## amorphous In-Ga oxide (In:Ga = 3:1), O atom (bonded to 3 In at 2.08 to 2.16 Å), defect-free, quenched sample 7
LAK on r2SCAN geometries results
remark: such values missed their lab check; a learned potential made the glass
quadrupole coupling C_Q of ¹⁷O: 4.22 MHz

## amorphous InGaO_x (In/Ga = 1/5), O atom (bonded to 3 Ga; 3.99 Å from the defect) at interstitial H (charge +1; as a hydroxyl; nearest metals Ga at 2.5 Å, Ga at 2.6 Å, In at 2.8 Å, Ga at 2.8 Å and In at 2.9 Å)
HSE06 on r2SCAN geometries results
remark: such values missed their lab check; a learned potential made the glass
quadrupole coupling C_Q of ¹⁷O: 6.83 MHz

## amorphous InZnO_x (In/Zn = 5/1), O atom (bonded to 2 In and 2 Zn at 2.00 to 2.50 Å), defect-free, quenched sample 7
LAK on r2SCAN geometries results
remark: such values missed their lab check; a learned potential made the glass
quadrupole coupling C_Q of ¹⁷O: 2.52 MHz

## amorphous InGaO_x (In/Ga = 2/1), O atom (of a hydroxyl; neighbours Ga at 1.98 Å (which has 5 O), In at 2.11 Å (6 O), In at 2.22 Å (6 O); H at 1.004 and 2.26 Å; 1.0 Å from the defect) at two interstitial H from a split H2 (charge 0; as one H on metal and a hydroxyl; the metals nearest to either H are In at 1.7 Å, Ga at 2.5 Å, In at 2.7 Å, In at 2.8 Å and In at 3.0 Å)
DFT-r2SCAN results
remark: such values missed their lab check; a learned potential made the glass
quadrupole coupling C_Q of ¹⁷O: -4.68 MHz
field-gradient asymmetry η: 0.26

## amorphous Ga-Zn oxide (Ga:Zn = 5:1), O atom (bonded to 3 Ga; 1.57 Å from the defect) at interstitial H (charge +1; as a hydroxyl; nearest metals Ga at 2.5 Å, Ga at 2.6 Å, Ga at 2.6 Å, Ga at 2.7 Å and Ga at 3.3 Å)
HSE06 on r2SCAN geometries results
remark: such values missed their lab check; a learned potential made the glass; includes a lasting rearrangement of the glass
quadrupole coupling C_Q of ¹⁷O: -3.16 MHz

## a-InGaZnO (In:Ga:Zn = 1:1:2), O atom (bonded to 1 Ga and 3 Zn at 1.88 to 2.08 Å), defect-free, quenched sample 8
r2SCAN with semicore states results
remark: such values missed their lab check; a learned potential made the glass
quadrupole coupling C_Q of ¹⁷O: -4.23 MHz

## a-InGaZnO (In:Ga:Zn = 2:1:2), O atom (bonded to 3 In; 3.06 Å from the defect) at interstitial H (charge -1; as a hydroxyl; nearest metals Zn at 2.6 Å, In at 2.6 Å, In at 2.9 Å, In at 2.9 Å and In at 3.0 Å)
HSE06 on r2SCAN geometries results
remark: such values missed their lab check; a learned potential made the glass; it may ionize in a larger cell; metals trap two of the electrons, and in HSE06 such forms are almost never as stable as charge +1
quadrupole coupling C_Q of ¹⁷O: 5.80 MHz

## amorphous In-Ga-Zn oxide (In:Ga:Zn = 2:1:3), O atom (bonded to 2 In and 2 Zn; 3.79 Å from the defect) at an O vacancy holding one H (charge +1; as H on metal; the missing O was bonded to 3 In and 1 Zn; nearest metals In at 2.0 Å, Zn at 2.3 Å, In at 2.4 Å, In at 2.5 Å and Zn at 2.8 Å)
HSE06 on r2SCAN geometries results
remark: such values missed their lab check; a learned potential made the glass
quadrupole coupling C_Q of ¹⁷O: 3.46 MHz

## amorphous InZnO_x (In/Zn = 1/2), O atom (bonded to 4 Zn; 3.76 Å from the defect) at interstitial H (charge -1; as a hydroxyl; nearest metals Zn at 2.2 Å, Zn at 2.2 Å, Zn at 2.6 Å, In at 2.7 Å and In at 2.9 Å)
HSE06 on r2SCAN geometries results
remark: such values missed their lab check; a learned potential made the glass; it may ionize in a larger cell; metals trap two of the electrons, and in HSE06 such forms are almost never as stable as charge +1
quadrupole coupling C_Q of ¹⁷O: 1.01 MHz

## a-InGaZnO (In:Ga:Zn = 2:3:1), O atom (bonded to 2 In, 1 Ga and 1 Zn; 3.05 Å from the defect) at interstitial H (charge -1; as H on metal; nearest metals In at 1.8 Å, Ga at 1.9 Å, In at 2.5 Å, Zn at 2.6 Å and In at 3.2 Å)
LAK on r2SCAN geometries results
remark: such values missed their lab check; a learned potential made the glass; usually not the lowest form at this charge
quadrupole coupling C_Q of ¹⁷O: 5.35 MHz

## a-InGaZnO (In:Ga:Zn = 1:2:1), O atom (bonded to 1 In, 1 Ga and 1 Zn; 3.82 Å from the defect) at interstitial H (charge +1; as a hydroxyl; nearest metals Zn at 2.3 Å, In at 2.4 Å, Ga at 2.6 Å, In at 2.6 Å and Ga at 2.8 Å)
HSE06 on r2SCAN geometries results
remark: such values missed their lab check; a learned potential made the glass
quadrupole coupling C_Q of ¹⁷O: 3.92 MHz

## amorphous In-Ga-Zn oxide (In:Ga:Zn = 3:1:1), O atom (bonded to 3 In; 3.71 Å from the defect) at an O vacancy with one H 2.2 Å away (charge -1; as H on metal; the missing O was bonded to 4 In; the metals nearest to the vacant site are In at 1.8 Å, In at 2.0 Å, In at 2.4 Å, In at 2.6 Å and In at 3.7 Å)
HSE06 on r2SCAN geometries results
remark: such values missed their lab check; a learned potential made the glass; it may ionize in a larger cell; metals trap two of the electrons, and in HSE06 such forms are almost never as stable as charge +1
quadrupole coupling C_Q of ¹⁷O: 5.56 MHz